HSE06 predicts that Mo substituting for Mn in orthorhombic Au2Mn (Pnma) (1 out of 8) has a density of states N(E) averaged over approximately E_F ± 0.4 eV of 0.298 states/eV per atom, a spin polarization around the Fermi energy of 6.59 %, a total magnetic moment per cell of 1.652 μB and a maximum local spin moment of 4.488 μB.
r2SCAN predicts that Fe substituting for Ti in monoclinic Ti2Zr2Hf3N7 (C2/m) (with 25% iron) has a density of states N(E) averaged over approximately E_F ± 0.4 eV of 0.360 states/eV per atom, a spin polarization around the Fermi energy of -8.47 %, a total magnetic moment per cell of 4.13 μB and a maximum local spin moment of 3.265 μB.
BEEF-vdW gives orthorhombic Rh3Ir4 (Fmmm) a density of states N(E) averaged over approximately E_F ± 0.4 eV of 1.116 states/eV per atom.
WC gives orthorhombic Al6Rh3WNb2 (Cmmm) a density of states N(E) averaged over approximately E_F ± 0.4 eV of 0.459 states/eV per atom.
HSE06 predicts that Pd substituting for Pt (next to 3 Ca, 3 In, 1 La and 4 Pt) in CaLaPt4In2 (P-6m2) (1 in 16) has a density of states N(E) averaged over approximately E_F ± 0.4 eV of 0.358 states/eV per atom.
r2SCAN predicts that a neutral Ni vacancy (site 5 of 5) in tetragonal AlGaNi14 (P4/mmm) (32-atom supercell) has a density of states N(E) averaged over approximately E_F ± 0.4 eV of 0.955 states/eV per atom, a spin polarization around the Fermi energy of -63.63 %, a total magnetic moment per cell of 15.9 μB and a maximum local spin moment of 0.899 μB.
PBEsol gives monoclinic MoScCa2O6 (C2/m) a density of states N(E) averaged over approximately E_F ± 0.4 eV of 0.381 states/eV per atom, a spin polarization around the Fermi energy of 39.04 %, a polycrystalline shear modulus in the Voigt-Reuss-Hill approximation of 80.34 GPa, a Hill Young's modulus E_H of 207.3 GPa, a maximum local spin moment of 0.417 μB and a Hill-averaged Poisson ratio of 0.290.
vdW-DF2 predicts that Al substituting for Ga in tetragonal SnGaMg5 (P4/mmm) (1 out of 8) (remark: doubtful) has a density of states N(E) averaged over approximately E_F ± 0.4 eV of 0.289 states/eV per atom.